DFT results

[hybrid DFT (HSE06)] monoclinic ZrO2, Ga-Al pair (GaZr–AlZr), charge -1, spin 1/2, about C1 symmetry, nucleus: Zr with 7 O at 2.05 to 2.35 Å, 4.89 Å from the atom with the most spin (remark: this charge is never the stable one; the isotropic part is numerically unsure by about 3 MHz; the isotropic part lacks core polarization): isotropic hyperfine parameter a for zirconium-91 = -2.35 MHz